First-principles data

Crystal; Symmetry; Case; Method; Result
PbCl2; -; 2D sheet; rev-vdW-DF2; "cell parameter a 4.304 Å; average nearest-neighbour interatomic distance 2.920 Å; vertical distance between the top and bottom atoms 3.067 Å"
ordered PbGe0.5Sn0.5; P-4m2; -; DFT-PBEsol; "cell parameter a 4.618 Å; c lattice constant 6.517 Å; mass per unit volume 7.236 g/cm3; average nearest-neighbour interatomic distance 2.797 Å; mean interatomic distance between germanium and its 4 nearest neighbouring atoms 2.766 Å"
MoSTe; -; 2D sheet, 180°-twisted bilayer with S in the hollow position; PBE+D3(BJ); "cell parameter a 3.322 Å; average nearest-neighbour interatomic distance 2.516 Å; vertical distance between the top and bottom atoms 9.877 Å; vertical separation of the two layer centers 6.491 Å"
PbSnSTe; Pmm2; -; DFT-PBE; "cell parameter a 4.363 Å; unit-cell edge length b 6.232 Å; c lattice constant 4.700 Å; mass per unit volume 6.310 g/cm3; average nearest-neighbour interatomic distance 2.943 Å; mean interatomic distance between tellurium and its 6 nearest neighbouring atoms 3.188 Å"
ordered GaSe0.5S0.5; -; 2D sheet, bilayer, parallel stacking, S above a hollow site; PBE+D3(BJ); "cell parameter a 3.693 Å; average nearest-neighbour interatomic distance 2.419 Å; vertical distance between the top and bottom atoms 12.59 Å; vertical separation of the two layer centers 7.848 Å"
ZnSiN2; P3m1; -; DFT-PBEsol; "cell parameter a 3.044 Å; c lattice constant 5.210 Å; mass per unit volume 4.826 g/cm3; average nearest-neighbour interatomic distance 1.781 Å; mean interatomic distance between zinc and its 4 nearest neighbouring atoms 1.974 Å"
Ba2TiSnO6; P4/mmm; -; DFT-PBEsol; "cell parameter a 4.060 Å; c lattice constant 8.086 Å; mass per unit volume 6.694 g/cm3; average nearest-neighbour interatomic distance 2.164 Å; mean interatomic distance between barium and its 12 nearest neighbouring atoms 2.867 Å"
Zr2GeSiS2; P-4m2; -; DFT-PBEsol; "cell parameter a 3.562 Å; c lattice constant 7.996 Å; mass per unit volume 5.685 g/cm3; average nearest-neighbour interatomic distance 2.612 Å; mean interatomic distance between zirconium and its 9 nearest neighbouring atoms 2.743 Å"